We ran r2SCAN meta-GGA on Cs2Se [Pnma] and found that its calculated band gap is 2.44 eV.

When GeSi2O6 [Fdd2, no. 43] is calculated with HSE06 hybrid DFT, the calculated band gap is 6.94 eV.

We ran r2SCAN meta-GGA on Co7Hf2 [C2/m, no. 12] (no spin) and found that its calculated band gap is 0.00 eV.

We ran r2SCAN meta-GGA on Mn3ZnMg2O8 [C2/m, no. 12] and found that its calculated band gap is 0.55 eV.

We ran r2SCAN+U on CoCu2O4 [Fd-3m, no. 227] and found that its calculated band gap is 0.00 eV.

We ran HSE06 hybrid DFT on KNaS [Pnma] and found that its calculated band gap is 3.61 eV.

When KAlO2 [Pna21] is calculated with HSE06 hybrid DFT, the calculated band gap is 5.67 eV.

We ran HSE06 hybrid DFT on SrCs2I4 [I-42d, no. 122] and found that its calculated band gap is 4.40 eV.